Li2BeGeS4 (I-4) | DFT (r2SCAN) | VB1–VB2 splitting: 0.19 eV
C₇H₅Cl₅OTi (#2) | r2SCAN+rVV10 | VB1–VB2 splitting: 0.04 eV
AgAl₂O₂(AsO₄) (#15) | DFT (r2SCAN) | VB1–VB2 splitting: 0.00 eV
FrLi₂I₃ (#115) | r2SCAN+rVV10 | VB1–VB2 splitting: 0.00 eV